crystal	space group	system	method	percentage ratio of third-order to harmonic forces under classical thermal sampling	4ph percentage of the scattering rate of heat-carrying modes	percentage of lattice thermal conductivity from wave-like tunnelling
RbNa7Co2O6	#12	temp. 300 K	r²SCAN+U	28	18	35
ScTiSbO6	#163	temp. 600 K	r²SCAN	19	8	19
Ba2SrCaSe4	P2/m	at 600 K	r²SCAN+rVV10	26	16	8
V5S8	C2/m	at 600 K	r²SCAN	24	15	9
MgGeSb2	I-42d	at 600 K	r²SCAN+rVV10	27	28	3
SrZnCl4	#88	temp. 300 K	r²SCAN+rVV10	24	12	17
YWB4	#55	temp. 300 K	r²SCAN	11	1	1
Al(TeO3)F	#14	temp. 600 K	r²SCAN	19	7	15
Cu2MoSe4	#121	temp. 600 K	r²SCAN+rVV10	25	20	5
melilite-type Ba2MnGe2O7	-	temp. 300 K	r²SCAN+U	17	13	18
AgCuGa2Te2Se2	C2	at 300 K	r²SCAN+rVV10	22	20	5
GaVO4	#63	temp. 300 K	r²SCAN	13	4	3
BiInS3	Pnma	at 300 K	r²SCAN+rVV10	18	7	15
CuCrSnS4	#74	temp. 300 K	r²SCAN	17	8	2
demicheleite-(Cl) (BiSCl)	Pnma	at 300 K	r²SCAN+rVV10	17	13	9
TaO2I	Cmcm	at 600 K	r²SCAN+rVV10	20	18	5
beta-ZrNI	-	temp. 600 K	r²SCAN+rVV10	18	8	3
MnPSe3	#12	temp. 600 K	r²SCAN+rVV10	24	14	10
Sr6P3N	R-3	at 600 K	r²SCAN+rVV10	25	12	22
Sr2Ca3Sb4	P21/c	at 300 K	r²SCAN+rVV10	20	15	15
BaGe4O9	P321	at 600 K	r²SCAN	20	15	34
Sc2WO6	#150	temp. 300 K	r²SCAN	15	4	15
NiTa2Te2O10	#2	temp. 300 K	r²SCAN+U	14	6	8
Ti2Ag	#139	temp. 600 K	r²SCAN	19	14	3
NASICON-type SrTi4(PO4)6	-	temp. 300 K	r²SCAN	13	21	48
Na2WO4	#227	temp. 600 K	r²SCAN	22	20	28
GdY3O6	#5	temp. 300 K	r²SCAN	14	2	6
ScAlCO	#166	temp. 300 K	r²SCAN	14	5	2
Sr3YRhO6	#167	temp. 300 K	r²SCAN	14	6	8
ZnGeO3	#15	temp. 300 K	r²SCAN	15	11	11
ZnGaCrO4	#74	temp. 300 K	r²SCAN+U	15	3	1
Ba2Ag(BO3)2	C2/m	at 600 K	r²SCAN	22	19	19